First-principles data

According to PBEsol, W substituting for Zr (next to 6 N) in HfZr3CN3 (space group P4mm) (1 in 12) has a substitutional energy of 3.93 eV. At the HSE06 level, a Rb_Sr center (8-fold site) in Sr2GeO4 (space group P2_1/c, monoclinic) (1 of 8 replaced) shows a substitutional energy of 5.26 eV.